First-principles data

| Compound | Symmetry | Case | Functional | Result |
|---|---|---|---|---|
| TiPdGe (titanium palladium germanide) | P-62m | niobium replacing palladium (NbPd), 16.7% Nb doping | GGA-PBEsol | density of states within about 0.4 eV of the Fermi energy 0.604 states/eV per atom |
| YAlO3 | Pmc21 | - | vdW-DF | average electron effective mass 0.91 mₑ |